[r²SCAN] Nb₈C₃N₅ (Amm2), B replacing C (site 2 of 3), 1/6 substitution: density of states within about 0.4 eV of the Fermi level = 0.466 states/eV per atom
[SCAN] HfTiMo2N2 (Pm), neutral Mo-on-Hf antisite, 24-atom cell: density of states within about 0.4 eV of the Fermi level = 0.494 states/eV per atom
[GGA-PBEsol] BaMgAgGe2 (I-4m2): density of states within about 0.4 eV of the Fermi level = 0.271 states/eV per atom
[GGA-PBEsol] TiTaV₂O₆ (R3), W replacing vanadium (site 1 of 2), 1/8 substitution: density of states within about 0.4 eV of the Fermi level = 0.488 states/eV per atom, spin polarisation near the Fermi level = 25.65 %, net spin moment of the cell = 13.47 μB, largest spin moment on one atom = 1.436 μB
[r²SCAN+rVV10] Ge2Te3 (P-31m): density of states within about 0.4 eV of the Fermi level = 0.359 states/eV per atom
[GGA-PBEsol] SnGe (P-1), neutral Ge vacancy defect (site 3 of 3), 24-atom simulation cell: density of states within about 0.4 eV of the Fermi level = 0.311 states/eV per atom
[MS0] La₂Pd₄AgSi₃ (P-4m2): density of states within about 0.4 eV of the Fermi level = 0.542 states/eV per atom
[r²SCAN] tetragonal Fe₂B (I4/mcm), Al replacing B, 1/8 substitution: density of states within about 0.4 eV of the Fermi level = 0.473 states/eV per atom, spin polarisation near the Fermi level = -48.45 %, largest spin moment on one atom = 2.603 μB
[WC] TiTa3W2N6 (P3m1): density of states within about 0.4 eV of the Fermi level = 0.368 states/eV per atom, largest spin moment on one atom = 0.000 μB
[DFT-LDA] ZrNiGe (P4/nmm), As replacing Ge, 1/8 substitution: density of states within about 0.4 eV of the Fermi level = 0.561 states/eV per atom
[r²SCAN] rock-salt TiN (Fm-3m): density of states within about 0.4 eV of the Fermi level = 0.402 states/eV per atom
[HSE] CsCl-type CoSi, W replacing Co, doped with 12.5% tungsten: density of states within about 0.4 eV of the Fermi level = 0.178 states/eV per atom, spin polarisation near the Fermi level = 36.16 %, net spin moment of the cell = 5.374 μB, largest spin moment on one atom = 1.130 μB
[GGA-PBEsol] NbCo₄Al (F-43m), vanadium replacing Nb, 1/4 substitution: density of states within about 0.4 eV of the Fermi level = 1.263 states/eV per atom, largest spin moment on one atom = 0.459 μB
[GGA-PBEsol] MgZn₆Ga₂ (Immm), neutral Ga self-interstitial, 27-atom simulation cell: density of states within about 0.4 eV of the Fermi level = 0.296 states/eV per atom
[HSEsol] WMoIrRh (Pmmm), neutral W vacancy, 32-atom cell: density of states within about 0.4 eV of the Fermi level = 0.500 states/eV per atom
[GGA-PBEsol] Ru₄TaNb₃C₆ (P1): density of states within about 0.4 eV of the Fermi level = 0.401 states/eV per atom, energy of mixing from Ru2Ta2C3 and Ru2Nb2C3 in the C2/m structure = -0.570 meV/atom
[HISS] WMoS₂Te₂ (P2₁/m), P replacing S (next to 3 W), 1/8 substitution: density of states within about 0.4 eV of the Fermi level = 0.238 states/eV per atom
[r²SCAN+SOC] Cr₆AlP (Pm-3): density of states within about 0.4 eV of the Fermi level = 0.652 states/eV per atom
[N12] Ba4RhO6 (I4/mmm), La substituting for Ba (6-fold site), 1 in 12: density of states within about 0.4 eV of the Fermi level = 0.329 states/eV per atom
[MS1] B2 CoGa (Pm-3m): density of states within about 0.4 eV of the Fermi level = 0.586 states/eV per atom
[DFT-LDA] Sc4Ge2Sb (I-42d), Al substituting for Ge, 1 in 8: density of states within about 0.4 eV of the Fermi level = 0.757 states/eV per atom
[rVV10] TiMo₂S₆ (Cm), Sb replacing Mo (site 2 of 2), 1/6 substitution: density of states within about 0.4 eV of the Fermi level = 0.393 states/eV per atom
[vdW-DF2] V4Cr (R-3m), neutral V vacancy (14-fold site), 35-atom cell: density of states within about 0.4 eV of the Fermi level = 1.393 states/eV per atom
[r²SCAN] Cu₅Si₂S₇ (P1), Ag replacing Cu (site 3 of 3), 1/10 substitution: density of states within about 0.4 eV of the Fermi level = 0.436 states/eV per atom